Formula; Case; Theory; Remark; Relative energy with respect to the wurtzite phase [meV per formula unit]
zinc-blende-type Al0.67Sc0.33N alloyed with Gd at a cation fraction of 2.08%; stress-free, one quasi-random Al31Sc16GdN48 cell; LDA; not checked against measurements; 112.7
Zn-Ti co-doped h-BN-like GaN (25% Zn, 25% Ti of cation sites), constrained to be planar; stress-free, one quasi-random Ga24Zn12Ti12N48 cell; LDA; not checked against measurements; 213.4